DFT results

With DD-PBE0 on HSE06 geometries, we obtain for the nitrogen interstitial (Nᵢ) in monoclinic zirconia (charge 0, spin 1/2, about C1 symmetry, nucleus: Zr with 7 O at 2.10 to 2.32 Å and 1 N at 2.20 Å, 2.2 Å from the atom with the most spin) (remark: this charge is never the stable one; the isotropic part lacks core polarization) a Zr-91 spin-dipolar hyperfine constant A_dip (A∥ = A_iso + 2A_dip) of -0.86 MHz.

With hybrid DFT (HSE06), we obtain for a fluorine dopant on an oxygen site (F(O)) in ordered Hf₀.₅Zr₀.₅O₂ (Pc, #7) (polar orthorhombic phase, Hf and Zr in alternate (001) planes, charge 0, spin 1/2, on the O site with 1 Hf and 2 Zr at a mean 2.11 Å, about C1 symmetry, nucleus: Zr with 6 O at 2.11 to 2.39 Å and 1 F at 2.20 Å, with the most spin) (remark: hardly checked against measurements for such a metal; the orbital term is left out, and may be large; the isotropic part lacks core polarization) a Zr-91 spin-dipolar hyperfine constant A_dip (A∥ = A_iso + 2A_dip) of -13.5 MHz.